crystal & system & method & remark & result \\
\hline
one adsorbed Zn atom on an Au(100) substrate & - & r²SCAN+rVV10 & this method missed its lab check on metal adatoms & adsorption energy relative to the free atom (negative = bound) -2.066 eV \\
InGaAs2 & primary knock-on gallium atom, ZB with CuAu ordering, 4 As nearest neighbours, 144-atom cell, 0 K, PKA direction ~3° off [-1-1-1], 68° off the nearest-neighbour bond, straight-line miss distance 2.2 Å at the In atom 3.5 Å ahead & r²SCAN molecular dynamics & - & peak kinetic energy of any non-PKA atom (6.91 eV recoil) 1.9 eV; peak kinetic energy of any non-PKA atom (7.57 eV recoil) 0.2 eV; peak kinetic energy of any non-PKA atom (8.29 eV recoil) 0.3 eV \\